Simulation summary

orthorhombic Ag$_2$RhF$_5$ (Cmcm); DFT-r2SCAN; calculated E$_g$: 0.86 eV